Computed values

PBE+D3 gives a nanosheet of SnGeS₄ [P2/m, #10] (number of layers: 3) a calculated direct band gap of 1.093 eV.